Calculations on the step edge parallel to [001] between (110) terraces of Si$_2$W (C11b structure, unreconstructed, one layer high) with RPBE on rescaled PBEsol geometries (remark: not checked against measurements; fitted to a few narrow terraces) yield a step-step repulsion coefficient A (in an energy per length of A/w² for terraces of width w) of 800 meV Å.

Calculations on the step edge parallel to [0001] between (10$\bar{1}$0) terraces of Co (P6$_3$/mmc, hexagonal) (unreconstructed, one layer high) with r2SCAN+rVV10 on rescaled PBEsol geometries (remark: not checked against measurements; not resolved from the numerical error) yield a step-step repulsion coefficient A (in an energy per length of A/w² for terraces of width w) of 19 meV Å.

Calculations on the step edge parallel to [3$\bar{3}$1] between (110) terraces of MoSi$_2$ (C11b structure, unreconstructed, one layer high) with LDA on rescaled PBEsol geometries (remark: not checked against measurements; fitted to a few narrow terraces) yield a step-step repulsion coefficient A (in an energy per length of A/w² for terraces of width w) of 360 meV Å.

Calculations on the step edge parallel to [1$\bar{1}$0] between (110) terraces of Rh (Fm$\bar{3}$m, cubic) (unreconstructed, one layer high) with r2SCAN+rVV10 on rescaled PBEsol geometries (remark: not checked against measurements; not converged with the slab's thickness or the k-mesh; run without spin, though a magnetic state lies lower; not resolved from the numerical error) yield a step-step repulsion coefficient A (in an energy per length of A/w² for terraces of width w) of 96 meV Å.